First-principles data

Measurements on unstrained TaCo2Al (L2_1, Fm-3m) find a saturation moment per atom of 0.375 μB.
Task: estimate the HSE06 hybrid DFT result for TaCo2Al [Fm-3m] (-0.75% biaxial strain in the (001) plane).
Answer: magnetic moment per atom 0.50 Bohr magnetons per atom

Q: What does DFT (PBEsol) give for Mg3VO4 [P2/c] (-3.6% biaxial strain in the (100) plane, other dimensions held)?
A: The magnetic moment per atom is 0.00 Bohr magnetons per atom.

Task: estimate the DFT (PBEsol) result for Mg3Y2Mn [P4/mmm].
Answer: magnetic moment per atom 0.55 Bohr magnetons per atom

Q: What does r²SCAN+rVV10 give for MnAu5 [P-62m]?
A: The magnetic moment per atom is 0.75 Bohr magnetons per atom.

Task: estimate the BEEF-vdW result for tau-manganese aluminum [P4/mmm] (-0.5% axial strain in the [100] direction).
Answer: magnetic moment per atom 1.17 Bohr magnetons per atom

Task: estimate the PBEsol+SOC result for Rb4RuO4 [C2/m].
Answer: magnetic moment per atom 0.22 Bohr magnetons per atom

Task: estimate the r²SCAN+rVV10 result for Ca2FeO3 [Immm] (remark: not the ground state).
Answer: magnetic moment per atom 0.00 Bohr magnetons per atom

Task: estimate the AM05 result for YMnFeAl2C [Pmmm].
Answer: magnetic moment per atom 0.11 Bohr magnetons per atom